DFT results

Within LAK, Al2 Mg15 P64 Si31 Zn16 in C2 is found to have a volume per atom of 20 Å3/atom.